First-principles data

free-standing 4-cation-layer film of hexagonal P-3m1 La2O3 with (0001) faces, 2×2 slab supercell, top and bottom each binding 3 NH3 per 53 Å² cell, (hkl) in the 3.9 × 3.9 × 6.1 Å setting / LDA on r2SCAN+rVV10 geometries (remark: not checked against measurements; sensitive to the arrangement of H) / size of the vacuum-level shift from one face to the other: 0.01 eV
cleavage reaction N2H4(a) → 2 NH2(a) on the N(CH3)2-covered Mo(321) facet (3.6 N(CH3)2 per square nanometre), supercell area of 1.11 nm² / rev-vdW-DF2 (remark: this method missed its lab check on clean surfaces' barriers) / barrier height from the adsorbed reactant to the transition state: 0.41 eV / activation energy of the reverse reaction from the separately adsorbed products: 3.53 eV / ΔETS relative to the clean surface (gas-phase reference for both): 0.94 eV
gaseous MnCp(CO)2(NCMe), name: (acetonitrile)dicarbonyl(cyclopentadienyl)manganese / ωB97M-V//ωB97X-D3(BJ) (remark: not checked against measurements) / vertical ionisation energy (VIE): 6.28 eV / vertical electron detachment energy of the weakly bound anionic fragment complex: 2.07 eV
MgZnO2 (Pmc21) with In on 12.5% of the Mg sites (2.6×10²¹ cm⁻³), ordered alloy, periodic array of neutral dopants, at the undoped r2SCAN lattice, no spin-orbit coupling / TASK on r2SCAN geometries (remark: not checked against measurements) / spectral weight of the unfolded band at the Fermi surface: 60 % / site-projected band weight on In (Fermi surface): 26 % / band weight on replaced host atom (undoped, at FS): 0.8 %
decomposition of HCO* to CH* and O* on the Sc/Si-terminated (010) surface of ScSi indexed with c < a < b / harmonic transition-state theory on optB88-vdW//rev-vdW-DF2 (remark: the same calculation in rev-vdW-DF2 missed its lab check on barriers) / log10(kf/s⁻¹) at 200 °C: 6.5 / log10(kf/s⁻¹) at 300 °C: 7.7 / log10(kf/s⁻¹) at 400 °C: 8.6 / base-10 logarithm of the per-site reverse rate constant in s⁻¹ at 300 °C and unit coverages: -1.6
amorphous In-Ga-Zn-O (In:Ga:Zn = 2:1:3), O atom (bonded to 1 In, 1 Ga and 2 Zn; 3.12 Å from the defect) at interstitial H (charge -1; as a hydroxyl; nearest metals Zn at 2.4 Å, Ga at 2.4 Å, In at 2.6 Å, In at 2.8 Å and Zn at 3.0 Å) / r²SCAN (remark: not checked against measurements; a learned potential made the glass; metals trap two of the electrons, and in HSE06 such forms are almost never as stable as charge +1; without the cell's charged background, about 0.2 eV higher per unit of positive charge; with the core hole its sign may differ) / initial-state contribution to the O 1s binding energy shift from the average over O atoms in the defect-free film: -0.13 eV / O 1s binding energy shift in the initial-state approximation, relative to the same atom without the defect: -0.03 eV
interstitial H near the Si3N4/Si(111) interface, in a-Si3N4, 5.4 Å from interface 1, bonded to 1 N when q = +1 and to 1 Si when q = -1, EF − E_VBM(Si) = 0, H2 molecular reference / r²SCAN (remark: one site in one model; not checked against measurements) / E^f (q = +1): 0.41 eV
RuO2/o-Hf0.5Zr0.5O2/RuO2 stack in short circuit ((001)-oriented Pca2_1 film, O-terminated (100) electrodes), 8 cation planes thick, ordered alloy, rutile RuO2 strained to fit the film, abrupt single-domain model, polarization counted from cubic fluorite, with 1/2 O added for each outermost cation at its top interface, polarized away from the top interface / LDA on r2SCAN+rVV10 geometries (remark: the same calculation in HSE06 missed its lab check; sensitive to spin; the film became distorted at an interface) / electron barrier Φe at the interface with negative bound polarization charge: 3.55 eV / electron Schottky barrier height with polarization pointing toward the interface: 1.82 eV / p-type SBH (polarization away from the interface): 0.46 eV / depth of the valence-band maximum below the electrode Fermi level (P toward the interface): 2.18 eV
amorphous In-Ga-Zn-O (In:Ga:Zn = 3:2:1), O atom (neighbours In at 2.18 Å (which has 5 O), In at 2.26 Å (6 O), In at 2.28 Å (6 O), In at 2.32 Å (5 O); 2.53 Å from the defect) at an O vacancy (charge +2; the missing O was bonded to 4 In; nearest metals In at 2.3 Å, In at 2.4 Å, In at 2.6 Å, In at 2.7 Å and Ga at 3.3 Å), broadening = 1 eV, energy calibrated to expt. ZnO peak / LAK with a full core hole on r2SCAN geometries (remark: such values missed their lab check; a learned potential made the glass; the structure isn't a minimum in HSE06) / O K-edge absorption onset at a cross section of 0.25 Mb: 530.94 eV / absorption-weighted mean photon energy ⟨E⟩ at the O K edge from 528 to 548 eV: 538.09 eV / O K-edge XANES peak energy (peak 1 of 4): 532.2 eV / O K-edge photoabsorption peak location (no. 2 of 4): 536.4 eV / energy of the 3rd of 4 absorption maxima at the oxygen K edge: 538.3 eV / O K-edge XAS peak position (4th of 4 peaks): 542.2 eV
reaction Ru(tmm)(CO)* → Ru(CO)* + tmm* on Al/Ru-terminated RuAl(110), tmm: trimethylenemethane / rev-vdW-DF2 (remark: this method missed its lab check; no saddle, and the path may rise further) / proposed-path barrier height above the adsorbed initial state: 0.69 eV
zinc-blende AlP, H(i) center, -1 charge state, excluding phonon scattering by free carriers / HSE06 (partly with r2SCAN force constants) + T-matrix and Boltzmann transport (remark: the same calculation in r2SCAN missed its lab check on dopants that give free carriers; the defect's scattering is probably a little low; rough, as an atom is too loosely held to be harmonic) / lattice heat conductivity for 1 × 10¹⁷ defects per cubic centimetre at 300 K: 105 W/(m·K) / phonon thermal conductivity at 300 K and a defect density of 1 × 10¹⁸ cm⁻³: 100 W/(m·K) / lattice thermal conductivity at 300 K for a defect concentration of 1 × 10¹⁹ cm⁻³: 82.4 W/(m·K) / lattice thermal conductivity (LTC) with 1 × 10^20 defects/cm^3 at T = 300 K: 45.2 W/(m·K) / κL at 300 K with 1 × 10²¹ defects/cm³: 15.2 W/(m·K)
wurtzite GaN (P63mc), Al on Ga's site next to B on Ga's site, charge +1, spin 1/2, about Cs symmetry, nucleus: N with 1 Al at 1.89 Å and 2 Ga at 1.94 Å, with the most spin / HSE06 / smallest-magnitude principal value of the ¹⁴N hyperfine tensor: -8.23 MHz / intermediate-magnitude principal value of the ¹⁴N hyperfine tensor: -8.74 MHz / ¹⁴N HFC tensor principal value of greatest magnitude: 103 MHz / core contribution to A_iso(¹⁴N): -37.6 MHz
amorphous InGaZnO4, O vacancy with one H 3.5 Å away (charge 0; as H on metal; the missing O was bonded to 1 In, 1 Ga and 2 Zn; the metals nearest to the vacant site are Zn at 1.6 Å, Ga at 2.1 Å, Zn at 2.2 Å, Zn at 2.2 Å and Zn at 3.6 Å) / HSE06 on r2SCAN geometries (remark: not checked against measurements; a learned potential made the glass; this form is never the stable one in HSE06) / standard deviation of the complete electron paramagnetic resonance line shape from hyperfine coupling to indium, gallium and hydrogen nuclei: 10.2 mT / second-moment width √M2 of the full In, Ga and H ESR hyperfine envelope omitting the nucleus with the largest share of M2: 5.3 mT / PR_spin (fraction of cell, ≈170 atoms): 0.077
OH-terminated α-cristobalite SiO2(101) with 4.9 single Si-OH groups per nm², band of the torsion of OH bonded to Si (2 modes per cell) at the reacting site before the step Zr-O-H* + HfCl4 → Zr-O-HfCl3* + HCl (earlier: ZrCl4 binds at O-H and loses Cl as HCl, then H2O replaces the grafted group's Cl with OH, releasing HCl (three times)), 1.6 nm² surface cell / PBEsol (remark: not checked against measurements) / absolute IR intensity A per cell (E-field perpendicular to the surface): 10 km/mol
transition state of the gas-phase protolysis RhCp(CO)2 + CH3SH → Rh(CH3S)(CO)2 + CpH, singlet pathway / ωB97X-D3(BJ) / breaking rhodium–carbon bond distance: 2.35 Å / Rh-C Mayer bond order (breaking bond): 0.60 / breaking hydrogen–sulfur bond distance: 1.68 Å / H-S Mayer bond order (breaking bond): 0.43 / forming Rh–S bond length: 2.34 Å / Mayer bond order of the forming Rh-S bond: 0.68
ordered Hf0.5Zr0.5O2 (No. 7), H(i)–W(Hf) center, polar orthorhombic phase, Hf and Zr in alternate (001) planes, charge -1, spin 1, about C1 symmetry, nucleus: Hf with 7 O at 2.04 to 2.28 Å, 3.34 Å from the atom with the most spin / PBEsol on HSE06 geometries / ∫(ρ↑ − ρ↓) dV over the atom's Voronoi cell: 0.014 electrons